Calculated properties

Calculations on Rh2TiSi (I4/mmm) with DFT (r2SCAN) yield a volume of 13.6 Å³ per atom.
With DFT (r2SCAN), we obtain for SrMn3Al9 (C2/m) a volume of 16.6 Å³ per atom.